wurtzite AlN [P63mc], Zr on Al's site next to Zr on Al's site, charge +1, spin 1/2, about Cs symmetry, nucleus: N with 2 Al at 1.85 to 1.87 Å and 2 Zr at 2.06 to 2.07 Å, 2.06 Å from the atom with the most spin | HSE06 | principal ¹⁴N hyperfine value (smallest in size): -3.64 MHz | principal ¹⁴N hyperfine value (middle in size): 3.71 MHz | principal ¹⁴N hyperfine value (largest in size): -4.26 MHz | core-polarization part of the isotropic ¹⁴N hyperfine coupling: -1.02 MHz